Calculated properties

1. lone Ti adatom on 3% biaxially compressed Mo(110): RPBE (remark: the same calculation in r2SCAN+rVV10 missed its lab check on metal adatoms) adsorption energy from the free atom (negative if bound) -4.675 eV